{"compound": "OH-terminated amorphous SiO2 (4.1 OH nm⁻²)", "system": "reaction O-H* + EtI → O-C2H5* + HI (EtI = iodoethane), 1.45 nm² supercell, gas pressure 10 Pa", "method": "transition-state theory on rev-vdW-DF2//r2SCAN+rVV10", "remark": "this method missed its lab check on sticking probabilities; one patch of a glass that a learned potential made; the slab has a lower form", "log10 of the site-normalized net reaction rate in s⁻¹ at 150 °C, with competing channels neglected": -14.3, "log10 of the site-normalized net reaction rate in s⁻¹ at 250 °C, with competing channels neglected": -11.5, "log10 of the site-normalized net reaction rate in s⁻¹ at 350 °C, with competing channels neglected": -9.5, "log10 of the site-normalized net reaction rate in s⁻¹ at 450 °C, with competing channels neglected": -8.1}